4H-SiC(0001):H, reaction SiH2Cl2(g) + H* → SiH2Cl* + HCl(g) (exchange with a surface group; the two bonds swap partners) at a surface Si atom, 0.98 nm² simulation cell / ωB97M-V//r²SCAN+rVV10 (remark: not checked against measurements) / adsorption energy before reaction (negative if bound): -0.26 eV / reaction energy (from the separated reactants to the separated products): 1.09 eV / reaction energy (from the separated reactants to the adsorbed products, before desorption): 0.88 eV / desorption energy of the gaseous product: 0.21 eV
otherwise hydrogen-terminated Si(001) 2x1 surface with rebonded SB-type steps, reaction GeCl4(g) → GeCl3* + Cl* (dissociative adsorption) at two neighbouring rebonded atoms at a step's foot (bare Si and bare Si), 4.73 nm² simulation cell / rev-vdW-DF2//r²SCAN+rVV10 (remark: not checked against measurements) / adsorption energy before reaction (negative if bound): -0.43 eV / reaction energy (from the separated reactants to the product): -3.43 eV
otherwise hydrogen-terminated Ge(001) 2x1 surface, reaction H2S(g) → SH* + H* (dissociative adsorption) at the two atoms of one dimer (bare Ge and bare Ge), 2.56 nm² simulation cell / HSE06-D3(BJ)//r²SCAN+rVV10 (remark: not checked against measurements) / adsorption energy before reaction (negative if bound): -0.72 eV / reaction energy (from the separated reactants to the product): -1.90 eV
OH-terminated α-quartz SiO2(0001) (geminal silanols, 9.7 OH/nm²), etch step (*O)2SiCl2 + Cl2(g) → (*O)SiCl3 + *OCl (Cl2 breaking the Si-O back bond), lateral cell size: 1.44 nm² / HSE06-D3(BJ)//r²SCAN+rVV10 with a ωB97M-V cluster correction (remark: not checked against measurements) / adsorption energy before reaction (negative if bound): -0.26 eV / reaction energy (from the separated reactants to the product): 2.33 eV